Simulation summary

monoclinic AlIn4P4Sb (Cm), neutral v_{In} (site 1 of 4), 30-atom supercell by PBE0 -> theoretical largest spacing between adjacent energy levels near the Fermi level 0.444 eV, theoretical ε(lowest unoccupied) − ε(highest occupied) 0.000 eV, largest local spin magnetic moment μ_spin 0.323 μ_B
TiTaC2 (P-3m1), (10-10) surface, 8.9 Å film by MS-PBEl -> mean density of states in a window of roughly ±0.2 eV centred on EF 0.285 states/eV per atom
Mn3FeB4 (Pm) by r2SCAN -> average distance from B to its 2 nearest neighbors 1.791 Å
Rh5NiAl4 (P4/mmm), (110) surface, 6.3 Å film by r2SCAN -> ⟨dNN⟩ 2.524 Å, film thickness measured between the outermost atomic centers 4.282 Å, shortest interatomic distance 2.475 Å
monoclinic Ag4In5 intermetallic (C2/m) by PBEsol -> mean density of states in a window of roughly ±0.4 eV centred on EF 0.322 states/eV per atom
PdAuIn2 (P4/mmm), (110) surface, 7.0 Å film by LDA (remark: doubtful: the k-mesh, or the interpolation on it, may be too coarse) -> mean density of states in a window of roughly ±0.2 eV centred on EF 0.399 states/eV per atom
KCa2O6I (R3), neutral Ca vacancy (site 1 of 2), 40-atom cell, from the pure elements by LAK (remark: doubtful: it includes the strain energy of another functional's geometry) -> formation energy E_f 9.8 eV
orthorhombic Sc14HfTi intermetallic (Amm2), neutral C_{i}, 32-atom supercell by PBEsol -> mean density of states in a window of roughly ±0.4 eV centred on EF 1.545 states/eV per atom